First-principles data

* Ir8ReMn (space group P4/m, No. 83): GGA-PBEsol excess enthalpy over a mechanical mixture of I4/m MnIr4 and I4/m ReIr4 1.286 meV per atom, νH 0.238, longitudinal sound velocity vl (polycrystalline) 5.479 km s⁻¹, transverse elastic wave velocity in the polycrystal 3.214 km s⁻¹, Debye temperature derived from elastic moduli 441.7 K